Mg substituting for Ti at the (011) twin boundary in C54 TiSi2, one solute atom per 1.13 nm², with a the shortest axis and c the longest by DFT-r2SCAN (remark: not checked against measurements) → solute segregation energy to the energetically preferred site from a substitutional site in bulk TiSi$_2$ (negative if bound) -0.70 eV